Crystal  System  Theory  Remark  Result
amorphous In-Ga-Zn-O (In:Ga:Zn = 2:1:1)  Ga atom (bonded to 4 O and 1 H; to 5 O without the defect; 1.70 Å from the defect) at an O vacancy holding two H (charge 0; as two H on metals; the missing O was bonded to 1 In, 2 Ga and 1 Zn; nearest metals Ga at 1.7 Å, Zn at 1.8 Å, In at 2.2 Å, Ga at 3.1 Å and In at 3.7 Å)  r²SCAN  not checked against measurements; a learned potential made the glass; with the core hole its sign may differ  initial-state Ga 1s core-level binding energy shift relative to the Ga average in the defect-free film 0.42 eV; Ga 1s binding energy shift in the initial-state approximation, relative to the same atom without the defect -0.01 eV
silicon vacancy near the interface of SiO2 with the two polar faces of 4H-SiC in model 3  4H-SiC (0001) (Si face) against SiO2, interface 1, 0.6 Å deep on the 4H-SiC side, C_3O_1 site  HSE  one site in one model; the defect moves or rebonds away from this site  net magnetic moment (spin only) in charge state 0 2 Bohr magnetons; minimum C–C distance across the vacancy (q = 0) 1.47 Å; maximum on-site spin moment from Hirshfeld partitioning, on C, charge state 0 1.11 Bohr magnetons
clean RuAl(110) surface  ordered monolayer of the thiol C6HF5S (R-SH → RS* + ½ H2, R = pentafluorophenyl), surface density 2.66 molecules per nm², 1 in each cell  optB88-vdW on rev-vdW-DF2 geometries  not checked against measurements; r2SCAN+rVV10's magnetism here may be an artefact; noisy by about 0.05 eV  bare-surface work function Φ_0 4.91 eV
an intermediate of the gas-phase ligand exchange WBr5 + AlH(CH3)2 → WHBr4 + Al(CH3)2Br  doublet, with both the old and the new bonds, off the path  PBE0-D3(BJ)//ωB97X-D3(BJ) (ωB97X-V for some structures)  not checked against measurements; strong spin-orbit coupling is left out  enthalpy relative to the separated reactants at 298 K -161.7 kJ/mol
Sn_i in a-SiOCN:H (11% H)  q = 0, mean over supercells  PBEsol on r2SCAN geometries  not checked against measurements; the glass is a bond-switching model; a lower path may be missing  effective migration barrier over 10 Å, measured from the lowest site 2.64 eV
amorphous InGaO_x (In/Ga = 1/5)  Ga atom (bonded to 4 O; to 5 O without the defect; 2.16 Å from the defect) at an O vacancy with two H 4.0 and 5.8 Å away (charge +2; as one H on metal and a hydroxyl; the missing O was bonded to 3 Ga; the metals nearest to the vacant site are Ga at 2.1 Å, Ga at 2.2 Å, Ga at 2.6 Å, Ga at 2.8 Å and Ga at 3.0 Å)  r²SCAN  such values missed their lab check; a learned potential made the glass; includes a lasting rearrangement of the glass  nuclear quadrupole coupling constant C_Q of ⁷¹Ga -22.0 MHz; quadrupolar asymmetry 0.63
am-In2O3  O atom (bonded to 4 In; 3.13 Å from the defect) at interstitial H (charge +1; as a hydroxyl; nearest metals In at 2.6 Å, In at 2.7 Å, In at 2.8 Å, In at 2.9 Å and In at 2.9 Å)  r²SCAN  such values missed their lab check; a learned potential made the glass; the sign means little, as η is near 1  ¹⁷O quadrupolar coupling constant C_Q 1.69 MHz; quadrupolar asymmetry 0.98
EtSH adsorbed on fluorinated wurtzite ZnO(0001), with 5.6 bridging F per nm²  coverage 0.92 per nm², intact  HSE06-D3//r2SCAN+rVV10  not checked against measurements; the slab has an unscreened polarization field; a bond of the surface opens  E_ads (negative for stable adsorption) -1.17 eV
missing O atom with F added, near the boundary of amorphous Al2O3 on amorphous SiO2  z = 5.2 Å into amorphous Al2O3, with z = 0 at interface 1  HSE  one site in one model; this method missed its lab check  isotropic HFCC (27Al) of the atom with the largest spin population, charge state 0 412.6 MHz
O vacancy near the SiO2/polar-GaN interfaces  1.1 Å into the amorphous SiO2 from interface 2, the N face, (000-1), of GaN against SiO2, total charge 0, reaction: Si-Si + H2 → Si-H + H-Si  RPBE  one path at one site in one model; not checked against measurements  ΔE‡ (forward) 2.55 eV; activation energy of the reverse reaction 1.60 eV; E_FS − E_IS 0.95 eV
amorphous Ga-Zn oxide (Ga:Zn = 1:5)  O atom (bonded to 1 Ga and 2 Zn; 3.24 Å from the defect) at an O vacancy holding one H (charge +1; as H on metal; the missing O was bonded to 1 Ga and 3 Zn; nearest metals Ga at 1.8 Å, Zn at 2.0 Å, Zn at 2.5 Å, Zn at 2.7 Å and Ga at 3.2 Å)  r²SCAN  not checked against measurements; a learned potential made the glass; without the cell's charged background, about 0.2 eV higher per unit of positive charge; with the core hole its sign may differ  initial-state O 1s core-level binding energy shift relative to the O average in the defect-free film 0.20 eV; O 1s binding energy shift in the initial-state approximation, relative to the same atom without the defect 0.36 eV
amorphous Si3N4 with NH2 and NH surface densities of 4.3 and 4.3 nm⁻²  etch step (*N)3SiF + HCl(g) → (*N)2SiClF + *NH (HCl breaking the Si-N back bond), Si site, starting coordination 1 F (1.61 Å) + 3 N (1.74, 1.74, 1.75 Å), rupture of the 1.74 Å bond, lateral cell area 1.16 nm²  HSE06-D3(BJ)//r2SCAN+rVV10  not checked against measurements; a proton is already shared or passed in the adsorbed state; one patch of a glass that a learned potential made; one site of one small amorphous model; the surface is metastable, as it has a lower form  binding energy of the reactant to the surface (negative if bound) -1.12 eV
amorphous indium magnesium oxide (In:Mg = 5:1 in atomic ratio) with interstitial hydrogen  mean over samples, Fermi level at the conduction band minimum, against ½H2  HSE  a learned potential made the glass; not checked against measurements  E_f at the most stable site (q = +1) -1.45 eV; formation energy E_f at the most favorable site for charge -1, with the -1 state restricted to the hydride 1.12 eV
Zr substituting for Ni at the Σ5 (310)[001] symmetric tilt grain boundary in CsCl-type NiAl  uniaxial tensile strain along the GB normal at 0 K with fixed transverse dimensions, one zirconium atom per 0.52 nm² of GB, bicrystal of 112 sites, 5.7 Å wide at its narrowest, 13 Å between GBs  RPBE  not checked against measurements; too small to tell from the scatter between runs  gain in theoretical tensile strength over the clean boundary (negative if weakened) -9.6 %
aqueous Si–Si hydrolysis of the silicon model cluster Si(SiH3)F2–SiH3  neat H₂O, associative path, 2 added explicit H₂O  DLPNO-CCSD(T)/CBS//B3LYP-D4 plus ωB97M-V/SMD solvation  this method missed its lab check  G(reactant complex) − G(separated reactants) at 25 °C 26.7 kJ/mol; ΔG_TS1 referenced to the separate reactants (Si–O bond making and H transfer, T = 25 °C) 76.1 kJ/mol; ΔG(separated reactants → intermediate adduct) at 25 °C 52.3 kJ/mol; ΔG(TS2) vs. separated reactants (Si–Si cleavage, 2 H transfers, 25 °C) 107.1 kJ/mol; G_rel of the product complex (25 °C, reference: infinitely separated reactants) -98.6 kJ/mol
gaseous AsHF2  name: difluoroarsine  G0W0@ωB97X-D3(BJ)//ωB97X-D3(BJ)  not checked against measurements  vertical ionization energy from occupied level 8 (counted from the HOMO, degenerate levels as one) 21.6 eV; vertical ionization energy from occupied level 9 (counted from the HOMO, degenerate levels as one) 36.9 eV